Calculated properties

amorphous SiOCN with 11% H (modelled as Si40O40N18C10H14), reaction Si-C + HBr → Si-Br + H-C of one molecule with one Si-C bond, at one 1.84 Å bond picked as typical, with the attacked Si bonded to 1 O and 3 C, and the leaving C to 2 H and 2 Si at angles of 105°, 109° and 114° to the bond, before the molecule comes; r2SCAN+rVV10 (remark: the glass is a bond-switching model); Bader atomic charge Q of the attacked silicon centre: 2.88 e; Bader charge q(C) of the leaving atom: -1.48 e
gaseous BF2Br, name: bromodifluoroborane; binary-encounter-Bethe (BEB) theory on G0W0 levels//ωB97X-D3(BJ) (remark: not checked against measurements); total EI cross section (100 eV): 7.34 Å²; total EI cross section (200 eV): 6.16 Å²; total EI cross section (500 eV): 3.81 Å²; total EI cross section (1000 eV): 2.36 Å²
interstitial O near the interface of SiO2 on the polar faces of 4H-SiC, 7.2 Å into the 4H-SiC from interface 1, the Si face, (0001), of 4H-SiC against SiO2, bonded to 1 C + 2 Si at charge +2, bonded to 4 Si at charge -2; HISS (remark: one site in one model; its depth differs with its charge; the same calculation in HSE06 missed its lab check); effective U for charge state +1: 0.81 eV; effective U for charge state 0: 3.98 eV
near-interface V_O–H complex for Hf0.5Zr0.5O2/SiO2 on Si(001), 0.1 Å into the amorphous SiO2 from interface 2, the first interface of SiO2 with Hf0.5Zr0.5O2; TASK (remark: one site in one model; one charge is only metastable; the passivant doesn't stay bonded at the defect; its depth differs with its charge; the same calculation in HSE06 missed its lab check); trap energy E_T − E_V for the +3/+1 transition, referenced to the Si valence band: -0.95 eV; trap energy E_T − E_V for the +2/+1 transition, referenced to the Si valence band: -2.15 eV
amorphous In-Ga oxide (In:Ga = 2:1), O atom (neighbours Ga at 1.86 Å (which has 4 O), Ga at 1.90 Å (5 O), In at 2.28 Å (6 O), In at 2.45 Å (6 O)), defect-free, quenched sample 2, 1 eV broadening, energy scale calibrated to ZnO's measured peak; r2SCAN with half a core hole (remark: not checked against measurements; a learned potential made the glass); peak absorption cross section at the oxygen K edge (1st peak out of 2): 1.14 Mb; maximum cross-section σ_max of O K-edge absorption peak 2 of 2: 1.32 Mb
reaction of the HF2⁻ anion with Ti(OH)3–OTi(OH)3 (model compound for TiO2) that cleaves the Ti–O linkage in water, 4 further explicit waters, etchant at 1 mol/L, a path on which the metal first binds the new group; PBE0-D3(BJ)/SMD//B3LYP-D4 (remark: this method missed its lab check; includes the metal's uptake of water; the metal may hold too few waters; forms with a further bridge, which can be much lower, were left out); Gibbs free energy of the product complex relative to the separated reactants at 25 °C: -25.5 kJ mol⁻¹
monoclinic ZrO2 in P21/c, #14, point defect Ru_Zr, charge +2, spin 1, about C1 symmetry, nucleus: Zr with 7 O at 2.04 to 2.27 Å, 3.45 Å from the atom with the most spin; r2SCAN on HSE06 geometries (remark: not checked against measurements; the ground state is unsure); quadrupolar coupling constant of ⁹¹Zr: -27.6 MHz
rock-salt MgO, Li_Mg-Ti_Mg, in its lowest form at each charge; HSE06 (remark: not checked against measurements); lowest eigenvalue of the elastic dipole tensor in charge state +1, with the Fermi level at the VBM (positive for lattice expansion): -0.9 eV; middle of the three eigenvalues of the elastic dipole P, charge state q = +1, Fermi level pinned at the VBM, P > 0 for expansion: -0.1 eV; highest elastic dipole principal value for the defect with charge +1, Fermi level at the top of the valence band (expansion positive): 0.5 eV